DFT results

VWCr (I4mm) was studied in r2SCAN meta-GGA, where its colour CIELAB (L*) equals 81, its colour CIELAB (a*) equals -2, its colour CIELAB (b*) equals -1 and its colour CIELAB (C*) equals 2.
Ta2VTe2Se4 (P3m1) was studied in r²SCAN+rVV10, where its electrons per atom (filled shells, Ta 5d) equals 3.8, its electrons per atom (filled shells, V 3d) equals 4.0, its band centre from the Fermi level (filled shells, V 3d) equals -1.57 eV, its electrons per atom (filled shells, Te 5s) equals 1.8, its band centre from the Fermi level (filled shells, Te 5s) equals -11.09 eV and its electrons per atom (filled shells, Te 5p) equals 4.2.